We ran RPBE+D3 on Zn3SeTe2 (P3m1) and found that its effective mass of electrons is 0.10 m0.
We ran PBEsol on the magnesium zirconium oxide MgZr2O5 (Cmcm) and found that its effective mass of electrons is 1.49 m0.